Q: What does DFT-r2SCAN give for Rh on Ru's site at the I2 stacking fault on (0001) in Ru (P63/mmc)?
A: The Bader charge of Rh (on the site nearest the fault plane) is -0.23 e, the distance from Rh to its nearest atom (on the site nearest the fault plane) is 2.655 Å, the Bader charge of Rh (far from the fault) is -0.22 e, the distance from Rh to its nearest atom (far from the fault) is 2.651 Å and the relaxation volume (far from the fault) is 0.2 Å³.

Q: What does rev-vdW-DF2 give for the reaction Mo(N(CH3)2)* → Mo(CH3NCH2)* + H* on Mo(321)?
A: The C-H distance in the transition state (breaking bond) is 1.54 Å, the magnitude of the transition state's imaginary frequency (rigid slab) is 1004 cm-1, the net Bader charge on the adsorbate in the transition state is -0.40 e and the zero-point correction to the forward barrier is -0.14 eV.

Q: What does DD-PBE0 give for an intact O2 molecule in the interstitial space of amorphous In–Ga–Zn oxide (In/Ga/Zn = 4/2/3) (at a site beside a void where it rests at charge 0 as a triplet O2 molecule, with O bonded to In at 2.51 Å, In at 2.64 Å, and O bonded to no metal) (remark: a learned potential made the glass; not checked against measurements, and a related check on crystals missed; one site in one model)?
A: The transition level below conduction band (0/-2) is 0.83 eV, the transition level below conduction band (0/-1) is 1.13 eV and the transition level below conduction band (-1/-2) is 0.53 eV.

Task: estimate the DFT-HSE06 result for a single K atom adsorbed on a suspended 2H-MoTe2 monolayer (remark: the defect holds the carrier little better than the perfect sheet does; a charge is only barely stable; such values missed their lab check).
Answer: transition level above valence band (0/-1) 1.56 eV, transition level below conduction band (0/-1) 0.01 eV and transition level relative to the vacuum level (0/-1) -3.65 eV

Task: estimate the DFT-r2SCAN result for an additional indium atom in the amorphous Al3O3N matrix (in charge state +1, mean value across supercells) (remark: not checked against measurements; a learned potential made the glass).
Answer: barrier to migrate 10 Å from its lowest site 3.74 eV

Q: What does DFT-HSE06 give for the point defect Na_i in copper(I) oxide (Pn-3m) (remark: a lower state may be missing; spin-orbit coupling matters here, and is left out; the carriers may be the host's own; this method missed its lab check)?
A: The transition level above valence band (+1/0) is 1.72 eV and the transition level below conduction band (+1/0) is 0.32 eV.

Task: estimate the r2SCAN with HSE06 band edges + a polaron self-interaction correction result for La on Hf's site in HfO2 (Pca21) (remark: a charge may not be stable; this method missed its lab check on levels).
Answer: zero phonon line (electron capture at charge 0) 5.27 eV, relaxation energy (electron capture at charge 0) 1.21 eV, mean phonon energy (electron capture at charge 0) 53 meV, lower bound on the Huang Rhys factor (electron capture at charge 0) 22.8, classical barrier to nonradiative capture (electron capture at charge 0) 3.39 eV and emission width at 300 K (electron capture at charge 0) 0.68 eV

Task: estimate the binary-encounter-Bethe (BEB) theory on Hartree-Fock orbitals with an ωB97M-V threshold result for gaseous GaCl2(NH2) (name: amidodichlorogallium) (remark: not checked against measurements).
Answer: peak total electron-impact ionization cross section 11.0 Å² and electron energy at the peak of the ionization cross section 76 eV